formula; symmetry; case; method; density of electronic states g(E) within roughly 0.2 eV on either side of the Fermi level [states/eV per atom]
rock-salt TiN; Fm-3m; (001) surface, 18.8 Å film; LDA; 0.385
Bi; -; thin (112̄0)-oriented layer, about 12 Å thick, with Sn for the outermost Bi; GGA-PBEsol; 0.608